DFT results

| compound | space group | method | remark | highest optical phonon frequency at Γ [cm⁻¹] |
|---|---|---|---|---|
| GeSb₂S₄ | R3̄m, rhombohedral | rVV10 | without LO-TO splitting | 271 |